Computed values

Q: What does revTPSS give for LuOsSi3 (I4mm) (on the lattice of LaOsSi3)?
A: The density of states within about 0.2 eV of the Fermi energy is 0.361 states/eV per atom.

Task: estimate the PET-OMat-S (machine-learned potential) result for Sc₂AgAsSe₂ (I4̄m2).
Answer: C44 7.86 GPa, Hill-averaged Poisson ratio 0.438, polycrystalline longitudinal sound velocity 3.671 km/s, v_t (polycrystal) 1.217 km/s and Debye temperature Θ_D from the average sound velocity 135.2 K